Computed values

[r²SCAN+rVV10] RbKCa2Sb2 in P4mm, at 300 K: phonon frequency below which 50% of the heat is carried for a grain size of 100 nm = 46 cm⁻¹, phonon frequency below which 90% of the heat is carried for a grain size of 100 nm = 195 cm⁻¹
[r2SCAN meta-GGA] La₂AgCuO₂S₂ in P-4m2: average electronic dielectric constant = 6.39
[r2SCAN meta-GGA] MgIn₂SnO₆ in R3: total (electronic + ionic) dielectric constant = 11.2
[r²SCAN+rVV10] 4Hb-TaSe2 in P63/mmc (remark: has imaginary modes): minimum phonon frequency (negative if imaginary) = -71 cm⁻¹, highest lattice vibrational frequency = 273 cm⁻¹